First-principles data

crystal	symmetry	system	functional	conduction-band effective mass [m_0]
Ga3AlPAs3	Cm	+2.4% equibiaxial strain in (010)	r2SCAN	0.08
Li2TaNbO6	C2	+2.4% [010] uniaxial strain	PBEsol	2.10
InGaSe2	R3m	-	PBEsol+D3(BJ)	0.07
Sr2SnZrO6	Pmm2	-	PBEsol	0.32